## B2 CoFe [Pm-3m]
PBE results
largest single-site spin moment (m_max): 2.720 Bohr magnetons
experimental value: ordered moment 2.9 μB (for Fe, ordered alloy, neutron diffraction and magnetometer)